Simulation summary

HSE06 on r2SCAN geometries predicts that 3C-SiC (F-43m) with As on 3.7% of the Si sites (1.8×10²¹ cm⁻³) (periodic array of neutral dopants, at the undoped r2SCAN lattice, no spin-orbit coupling) (remark: not checked against measurements) has a number of free electrons per dopant of 1 and a calculated band gap of the undoped host of 2.224 eV.